First-principles data

1. amorphous InZnO_x (In/Zn = 1/5), Zn atom (bonded to 4 O; 2.35 Å from the defect) at an O vacancy holding two H (charge +2; as one H on metal and a hydroxyl; the missing O was bonded to 4 Zn; nearest metals Zn at 1.9 Å, Zn at 2.0 Å, Zn at 2.2 Å, Zn at 2.4 Å and Zn at 2.7 Å): HSE06 on r²SCAN geometries (remark: such values missed their lab check; a learned potential made the glass; the sign means little, as η is near 1) ⁶⁷Zn quadrupole coupling constant (C_Q) 29.2 MHz
2. amorphous InZnO_x (In/Zn = 1/2), Zn atom (bonded to 4 O at 1.95 to 1.96 Å), defect-free, quenched sample 3: LAK on r²SCAN geometries (remark: such values missed their lab check; a learned potential made the glass) ⁶⁷Zn quadrupole coupling constant (C_Q) 25.3 MHz
3. amorphous Ga-Zn oxide (Ga:Zn = 1:5), Zn atom (bonded to 5 O at 2.01 to 2.24 Å), defect-free, quenched sample 3: r²SCAN with semicore states (remark: such values missed their lab check; a learned potential made the glass) ⁶⁷Zn quadrupole coupling constant (C_Q) 9.4 MHz
4. amorphous GaZnO_x (Ga/Zn = 1/2), Zn atom (neighbours O at 1.86, 1.93, 2.15 and 2.16 Å; nearest metal Zn at 2.81 Å; 3.08 Å from the defect) at interstitial H (charge +1; as a hydroxyl; nearest metals Zn at 2.4 Å, Ga at 2.4 Å, Zn at 2.5 Å, Zn at 2.7 Å and Ga at 2.9 Å): r²SCAN (remark: such values missed their lab check; a learned potential made the glass) ⁶⁷Zn quadrupole coupling constant (C_Q) -35.1 MHz, asymmetry ηQ of the quadrupole coupling tensor 0.22